Computed values

## the gas-phase dissociation AlH2(NiPr2) → AlH(NiPr2) + H
B2GP-PLYP-D3(BJ)//ωB97X-D3(BJ) results
remark: not checked against measurements
bond dissociation energy at 0 K: 3.55 eV

## the gas-phase dissociation LaCl2(NEtMe) → LaCl2 + NEtMe
r2SCAN-D4//ωB97X-D3(BJ) results
remark: not checked against measurements
bond dissociation energy at 0 K: 3.54 eV

## the gas-phase dissociation CoMe2 → CoMe + CH3
CCSD(T)//ωB97X-D3(BJ) results
remark: not checked against measurements; spin-contaminated
bond dissociation energy at 0 K: 2.24 eV

## the gas-phase dissociation VCl3(SH) → VCl2(SH) + Cl
B2GP-PLYP-D3(BJ)//ωB97X-D3(BJ) results
remark: not checked against measurements
bond dissociation energy at 0 K: 3.54 eV

## gas-phase dissociation NiCl2(cod) → NiCl(cod) + Cl, cod: 1,5-cyclooctadiene
B2GP-PLYP-D3(BJ)//ωB97X-D3(BJ) results
remark: not checked against measurements; the double hybrid and the other functionals disagree
bond dissociation energy at 0 K: 2.05 eV

## the gas-phase dissociation MoO2(acac)2 → MoO(acac)2 + O, acac: acetylacetonato
r2SCAN-D4//ωB97X-D3(BJ) results
remark: not checked against measurements
bond dissociation energy at 0 K: 5.97 eV

## vapor-phase GaH(OH₂) splitting into neutral GaH and H₂O fragments
r2SCAN-D4//ωB97X-D3(BJ) results
remark: not checked against measurements
bond dissociation energy at 0 K: 0.31 eV

## vapor-phase elimination of atomic Cl from HfCl₄(C₂H₄) to give HfCl₃(C₂H₄)
PBE0-D3(BJ)//ωB97X-D3(BJ) results
remark: not checked against measurements
bond dissociation energy at 0 K: 3.99 eV

## gas-phase dissociation BMe2(OSiH3) → BMe2 + SiH3O
B2GP-PLYP-D3(BJ)//ωB97X-D3(BJ) results
remark: not checked against measurements
bond dissociation energy at 0 K: 6.43 eV

## gas-phase dissociation Mo(NCMe) → Mo + MeCN, NCMe: acetonitrile
r2SCAN-D4//ωB97X-D3(BJ) results
remark: not checked against measurements
bond dissociation energy at 0 K: 0.78 eV

## vapor-phase elimination of atomic Br from WClBr₃ to give WClBr₂
CCSD(T)//ωB97X-D3(BJ) results
remark: not checked against measurements
bond dissociation energy at 0 K: 3.17 eV

## vapor-phase MnBr(CO)₅ splitting into neutral MnBr(CO)₄ and CO fragments
PBE0-D3(BJ)//ωB97X-D3(BJ) results
remark: not checked against measurements
bond dissociation energy at 0 K: 1.28 eV

## the gas-phase dissociation SnBr2I → SnBr2 + I
B2GP-PLYP-D3(BJ)//ωB97X-D3(BJ) results
remark: not checked against measurements
bond dissociation energy at 0 K: 0.87 eV

## gas-phase dissociation Ta(NEt)I3 → TaI3 + NEt
ωB97M-V//ωB97X-D3(BJ) results
remark: not checked against measurements; a ground state's spin is unsure
bond dissociation energy at 0 K: 6.16 eV

## the gas-phase dissociation HfCp(OH) → HfCp + OH
r2SCAN-D4//ωB97X-D3(BJ) results
remark: not checked against measurements
bond dissociation energy at 0 K: 5.71 eV

## the gas-phase dissociation HfF4(NHMe2) → HfF3(NHMe2) + F
PBE0-D3(BJ)//ωB97X-D3(BJ) results
remark: not checked against measurements
bond dissociation energy at 0 K: 6.85 eV